DFT results

[a collision-limit estimate on PBE0-D3(BJ)] the gas-phase reaction Al(NH2)2(NMe2) → Al(NH2)2 + NMe2 (remark: not checked against measurements): upper-bound log10 k(p→∞) at 200 °C, with k in s⁻¹ = -20.9, upper-bound log10 k(p→∞) at 300 °C, with k in s⁻¹ = -13.9, upper-bound log10 k(p→∞) at 400 °C, with k in s⁻¹ = -9.0
[hybrid DFT (HSE06)] rutile germanium dioxide [P4_2/mnm, No. 136], molybdenum dopant on a germanium site (MoGe), in its lowest form at each charge (remark: the supercell may bias an open shell's anisotropy; not checked against measurements): change in formation energy per unit tensile biaxial strain in the (001) plane for charge state +1 with the Fermi level at the valence band maximum = -50 meV/%, strain sensitivity of the charged-state formation energy at the VBM, q = +1, uniaxial tensile stress along [100], signed per unit tensile strain = -14 meV/%
[r²SCAN+rVV10//rev-vdW-DF2] atomic Ir adsorbed on Ir(111) precovered with 3.9 CO per nm², 1.03 nm² cell (remark: the same calculation in rev-vdW-DF2 missed its lab check on clean surfaces): formation energy with respect to Ir(s) = 2.36 eV, ΔE_ads relative to the clean surface (positive = weaker adsorption) = 0.43 eV
[PBE0-D3(BJ)/SMD//B3LYP-D4 with no outer waters and a literature proton hydration energy] the aqueous equilibrium N2H6²⁺ ⇌ N2H5⁺ + H⁺, ligand, in any protonation state: hydrazine (remark: the same calculation in ωB97M-V/SMD missed its lab check; the method's mean absolute error on like measurements is 3.8 log units): ionisation constant pKa at 25 °C = -11.2
[hybrid DFT (HSE06)] tetragonal (P42/nmc) ZrO2 with Si on 12.5% of the cation sites, stress-free, one quasi-random Zr28Si4O64 cell (remark: not checked against measurements; the tetragonal cell is distorted, and is tetragonal only on average): pseudocubic short-axis length = 5.033 angstrom, intermediate pseudocubic lattice parameter = 5.043 angstrom, maximum pseudocubic lattice parameter = 5.253 angstrom
[r²SCAN+rVV10//rev-vdW-DF2] CH4* dissociation to CH3* + H* on the CoAl(110) surface exposing both Al and Co (remark: not checked against measurements; the slab's lower magnetic state isn't used): energy of reaction with all species adsorbed separately = -0.70 eV
[harmonic transition-state theory on optB88-vdW//rev-vdW-DF2] CH2CHCH2(ads) → CH2CHCH(ads) + H(ads) on the Mo(110) surface (remark: the same calculation in rev-vdW-DF2 missed its lab check on barriers): log10(k_f/s⁻¹) at 200 °C = 9.1, log10(k_f/s⁻¹) at 300 °C = 9.9, log10(k_f/s⁻¹) at 400 °C = 10.5, base-10 logarithm of the per-site reverse rate constant in s⁻¹ at 300 °C and unit coverages = 5.9
[rev-vdW-DF2] copper replacing one molybdenum atom 0.1 Å below the tetragonal MoSi2(110) surface terminated by molybdenum and silicon: height of the copper atom over the uppermost atoms of the pristine surface = -0.30 angstrom, displacement Δr of Cu from its nominal lattice site = 0.20 angstrom, minimum Cu–Si interatomic distance = 2.43 angstrom, q_Bader(Cu) = -0.18 e, maximum displacement of the host atoms = 0.09 angstrom
[DD-PBE0] oxygen interstitial defect in a-In-Zn-O, In/Zn = 5/1, at a site where it rests at charge 0 as a peroxide ion, with O bonded to In at 2.16 Å, In at 2.24 Å, and O bonded to In at 2.16 Å, In at 2.28 Å (remark: a learned potential made the glass; not checked against measurements, and a related check on crystals missed; a single hole may be bound too weakly; one site in one model; includes a lasting rearrangement of the glass): acceptor level (-/0) below E_c = 0.17 eV, double acceptor level (2-/-) below E_c = 1.07 eV, acceptor level (-/0) above E_v = 2.21 eV, double acceptor level (2-/-) above E_v = 1.32 eV
[r²SCAN + T-matrix and Boltzmann transport] cubic indium oxide, boron dopant on an indium site (BIn), C2-symmetric In site, neutral, B relaxed off the site, like an interstitial beside a vacancy, 1e20 defects/cm³ (remark: this method missed its lab check): lattice thermal conductivity κ_L at 300 K in the mass-only approximation for defect scattering = 12.8 W m-1 K-1, phonon thermal conductivity at 300 K with defect-induced force-constant changes but no mass difference = 8.73 W m-1 K-1
[rev-vdW-DF2//r²SCAN+rVV10] (001) CuCl2 surface, reaction Cu* + Cl* + CH3OH(g) → Cu(OCH3)* + HCl(g) at a top Cu atom (originally bonded to 4 Cl), 1.67 nm² cell (remark: not checked against measurements; a lower magnetic state may exist; its electronic state is in doubt): ligand uptake energy (negative = exothermic) = 0.25 eV
[r²SCAN+rVV10//rev-vdW-DF2] SiH2CH3(ads) → CH3(ads) + SiH2(ads) on Mo5Si3(110) with Si termination (remark: not checked against measurements): energy of reaction with all species adsorbed separately = 0.52 eV